Computed values

Fe2O3 (space group #167)
functional: HSEsol
largest spin moment on one atom: 0.947 μB
observed: ordered moment 4.9 μB (α, for Fe)

LaAg4Sn (space group #216)
functional: rSCAN
density of states within about 0.4 eV of the Fermi level: 0.500 states/eV per atom

Ru6Pt(100) surface (space group #12), 8.8 Å thick film
functional: DFT-PBEsol
work function: 4.76 eV

Fe4PdNi5 (space group Pmmm)
functional: DFT-HSE06
remark: doubtful: it relaxed to a cell whose proportions differ from the given one's by over 8%
formation energy: -0.21 eV/atom

MnN (space group #225), Cl on the N site, 1 of 16 replaced
functional: DFT-PBEsol
remark: not the ground state
density of states within about 0.4 eV of the Fermi level: 0.687 states/eV per atom
spin polarisation near the Fermi level: -6.13 %
net spin moment of the cell: 42.48 μB
largest spin moment on one atom: 2.615 μB

ordered Ba2.5Sr0.5Mg2 (space group #123), Sn on the Mg site (site 1 of 2), 1 of 16 replaced
functional: vdW-DF3-opt1
density of states within about 0.4 eV of the Fermi level: 1.095 states/eV per atom

Bi3SbS2Te4 (space group Pm), sheet, 2 layers
functional: HSE06+D3
computed smallest direct gap: 0.725 eV

NbNi2 (space group #139)
functional: DFT-PBEsol
formation energy: -0.27 eV/atom

Ta5WMo6 (space group #71)
functional: DFT-r2SCAN
computed band gap: 0.00 eV

ordered Ba2.5Ca0.5Mg2(101) surface (space group #123), 12.7 Å thick film
functional: AM05
work function: 1.19 eV

Ag5Al6 (space group #12)
functional: DFT-HSE06
density of states within about 0.4 eV of the Fermi level: 0.262 states/eV per atom

W3Cr(110) surface (space group #225), 6.5 Å thick film
functional: DFT-r2SCAN
mean distance to the nearest neighbour: 2.617 Å
distance between the film's outermost nuclei: 4.318 Å
shortest distance between two atoms: 2.582 Å

TaPt2(110) surface (space group #71), 11.4 Å thick film
functional: BLYP
work function: 4.51 eV

Ti2CF2 MXene, 2D form, 3 layers thick
functional: rVV10
cleavage energy: 0.45 J/m2

Fe4Pt5Ni (space group #123), Mn on the Pt site (site 3 of 3), 10% Mn-doped
functional: BLYP
density of states within about 0.4 eV of the Fermi level: 1.013 states/eV per atom
spin polarisation near the Fermi level: -39.23 %
net spin moment of the cell: 30.88 μB
largest spin moment on one atom: 3.411 μB

HgAl2Po4 (space group I-4), Br substituting for Po, 1 in 20
functional: DFT-HSE06
remark: doubtful: the k-mesh, or the interpolation on it, may be too coarse
computed widest gap near the Fermi level: 0.851 eV

Sr3In2Sn2 (space group Immm)
functional: PET-MAD-S 1.6 (machine-learned potential)
bulk modulus: 35 GPa

Hf3N4 (space group R-3m), (11-20) surface, 5.1 Å film
functional: DFT-PBEsol
electron affinity: 2.76 eV

Ga2Sn2Bi(101) surface (space group #139), 3.8 Å thick film
functional: DFT-r2SCAN
mean distance to the nearest neighbour: 2.752 Å
distance between the film's outermost nuclei: 1.966 Å

Ti2Pt3Zn(100) surface (space group #12), 8.2 Å thick film
functional: DFT-HSE06
work function: 4.10 eV

RuCoAl2 (space group Pmm2), neutral C interstitial, 24-atom cell, from the pure elements
functional: DFT (LDA)
remark: doubtful: it includes the strain energy of another functional's geometry
formation energy: 1.58 eV

ScHf3Pt2, slab model of the (110) surface, film thickness ~8 Å, plane indexed on the ordered lattice
functional: rev-vdW-DF2
density of states within about 0.2 eV of the Fermi level: 0.950 states/eV per atom

La5Pb3C (space group #193)
functional: BEEF-vdW
density of states within about 0.4 eV of the Fermi level: 0.872 states/eV per atom

Pd8AgTe2 (space group #12)
functional: DFT (LDA)
volume: 15.9 Å³/atom